{"formula": "orthorhombic Al2NiTb", "sg": "Cmcm", "xc": "r²SCAN", "width of hyperbolic range [eV]": 0.00, "mean interband ε2 from 800 to 2500 nm": 26}
{"formula": "Pd8AsP2", "sg": "C2/m", "xc": "r²SCAN", "width of hyperbolic range [eV]": 0.00, "mean interband ε2 from 800 to 2500 nm": 34}